Computed values

MgZnO<sub>2</sub> in R-3m, under uniaxial strain of +1.6% in the [0001] direction, other dimensions fixed by MACE-MPA-0 (machine-learned potential) → energy difference ΔE with respect to the unstrained lattice 2.359 meV per atom, uniaxial stress (tension positive) 4.714 GPa
Ga<sub>2</sub>PSb in R3m, -2.4% biaxial strain parallel to (0001) by MACE-MPA-0 (machine-learned potential) → energy difference ΔE with respect to the unstrained lattice 10.63 meV per atom, ⟨σ<sub>∥</sub>⟩ (tension positive) -2.863 GPa
wurtz-stannite Ag<sub>2</sub>ZnSiS<sub>4</sub>, -1% biaxial strain parallel to (001) by r²SCAN → energy difference ΔE with respect to the unstrained lattice 1.433 meV per atom, ⟨σ<sub>∥</sub>⟩ (tension positive) -1.116 GPa
Pb<sub>2</sub>SSe in C2/m, -3% biaxial strain parallel to (001) by PET-OMAD-S (machine-learned potential) → energy difference ΔE with respect to the unstrained lattice 12.38 meV per atom, ⟨σ<sub>∥</sub>⟩ (tension positive) -2.512 GPa
ZnS in P3m1, +2% biaxial strain in the (10-10) plane, other dimensions held by r2SCAN+D3(BJ)-ATM → energy difference ΔE with respect to the unstrained lattice 8.795 meV per atom, ⟨σ<sub>∥</sub>⟩ (tension positive) 3.484 GPa
Cd<sub>4</sub>ZnS<sub>4</sub>Se in R3m, +3.6% biaxial strain parallel to (0001) by r²SCAN → energy difference ΔE with respect to the unstrained lattice 19.94 meV per atom, ⟨σ<sub>∥</sub>⟩ (tension positive) 3.475 GPa
Al2 As2 Ga1 In1 Sb2 in Cm, +1.2% uniaxial strain along [010] by PET-MAD-S 1.6 (machine-learned potential) → energy difference ΔE with respect to the unstrained lattice 0.904 meV per atom, uniaxial stress (tension positive) 0.886 GPa
GaBAs<sub>2</sub> in P3m1, +2.4% biaxial strain parallel to (0001) by r²SCAN → energy difference ΔE with respect to the unstrained lattice 13.73 meV per atom, ⟨σ<sub>∥</sub>⟩ (tension positive) 4.822 GPa